Simulation summary

## InPuSn2Cl8 (P-1)
r2SCAN+U results
magnetisation μ_0M: 0.15 T

## monoclinic MnSe4Te (P2/m, #10)
r2SCAN+rVV10 results
magnetisation μ_0M: 0.24 T
spin polarization P at the Fermi energy: 85 %

## Cu2CrTi3S8 (R-3m)
r²SCAN results
magnetisation μ_0M: 0.033 T
spin polarization P at the Fermi energy: 40 %

## rhombohedral Cr2Rh9W (R3m, #160)
r²SCAN results
magnetisation μ_0M: 0.032 T
spin polarization P at the Fermi energy: 6 %